Within rev-vdW-DF2, a bilayer of ZrSSe (S-Zr-Se from the bottom) on SnS2 in AbC CaB stacking (sites lettered from the bottom, anions in capitals, strained to a common lattice) (remark: not checked against measurements) is found to have an electrostatic potential step (vacuum above minus below) of -141.4 mV.

an AbbA BccB-stacked parallel GaSe bilayer (at +2% biaxial strain, sites lettered from the bottom, anions in capitals) was studied in HSE06-D3(BJ) on r²SCAN+rVV10 geometries (remark: not checked against measurements), where its electrostatic potential step (vacuum above minus below) equals -12.9 mV.